First-principles data

CaMg<sub>2</sub>Ag<sub>2</sub>Sn<sub>2</sub> (space group R-3m) by r²SCAN → density of states at the Fermi level with spin-orbit coupling 0.21 per eV per atom
Ba<sub>2</sub>Au<sub>15</sub>Sn<sub>2</sub> (space group R-3m) by r²SCAN → density of states at the Fermi level with spin-orbit coupling 0.33 per eV per atom
MnRh<sub>5</sub>Pt<sub>2</sub> (space group I4/mmm) by r²SCAN → density of states at the Fermi level with spin-orbit coupling 1.16 per eV per atom, cohesive energy with SOC 5.11 eV atom⁻¹
Ti<sub>2</sub>NiIr<sub>2</sub>AuAl<sub>2</sub> (space group P-4m2) by r²SCAN → density of states at the Fermi level with spin-orbit coupling 0.32 per eV per atom
CdH2I5 (space group P1) by r²SCAN+rVV10 → density of states at the Fermi level with spin-orbit coupling 0.07 per eV per atom
TmSc<sub>2</sub>In<sub>3</sub>Te<sub>6</sub> (space group C2/m) by r²SCAN+rVV10 → density of states at the Fermi level with spin-orbit coupling 0.11 per eV per atom
ScHfPd<sub>4</sub>Ga<sub>2</sub> (space group P-6m2) by r²SCAN → density of states at the Fermi level with spin-orbit coupling 0.57 per eV per atom
Fe<sub>2</sub>RhPt (space group P4/mmm) by r²SCAN → density of states at the Fermi level with spin-orbit coupling 0.56 per eV per atom, cohesive energy with SOC 5.15 eV atom⁻¹
Cu<sub>3</sub>Te<sub>2</sub>Se (space group Imm2) by r²SCAN → density of states at the Fermi level with spin-orbit coupling 0.71 per eV per atom
LaHg<sub>2</sub> (space group P6/mmm) by r²SCAN → density of states at the Fermi level with spin-orbit coupling 0.67 per eV per atom
Hf<sub>6</sub>CoCu (space group I4/mmm) by r²SCAN → density of states at the Fermi level with spin-orbit coupling 0.67 per eV per atom, cohesive energy with SOC 5.70 eV atom⁻¹
ScZrNiPt (space group F-43m) by r²SCAN → density of states at the Fermi level with spin-orbit coupling 0.80 per eV per atom, cohesive energy with SOC 5.60 eV atom⁻¹